{"formula": "Ru(0001) with a quarter monolayer of atomic oxygen adsorbed at hcp hollows in a (2×2) arrangement", "case": "surface Ru atom (bonded to H and 9 Ru; 1.2 Å below the adsorbate-free surface's top heavy atom; one of 2 alike) beside intact adsorbed Ta(NMe2)5, coverage 0.99 per nm²", "xc": "PBEsol ΔSCF on r2SCAN+rVV10 geometries", "remark": "its lab check passed, but had no case like this", "Ru 3d5/2 binding energy (referenced to the Fermi level, calibrated to one measured line) [eV]": 279.60, "XPS chemical shift of Ru 3d5/2 from the substrate component [eV]": -0.39}
{"formula": "bare RuAl (110) substrate", "case": "surface Ru atom (bonded to 6 Al and 4 Ru, and to C and O of the adsorbate; 0.1 Å above the adsorbate-free surface's top heavy atom; one of 2 alike) beside intact adsorbed Co(CO)3(NO), coverage 1.00 per nm²", "xc": "r2SCAN ΔSCF on r2SCAN+rVV10 geometries", "remark": "its lab check passed, but had no case like this; its calibration, in a metal, may not carry over; at best metastable, as a reacted form is lower", "Ru 3d5/2 binding energy (referenced to the Fermi level, calibrated to one measured line) [eV]": 278.85}